First-principles data

Crystal; Space group; System; Theory; Mean density of states in a window of roughly ±0.4 eV centred on EF [states/eV per atom]
C2N3VZr4; Imm2; point defect Vac(C) (q = 0) (site 1 of 2), 30-atom supercell; HSE06; 0.282
Pd2SSe2Te; P2_1; -; rev-vdW-DF2; 0.372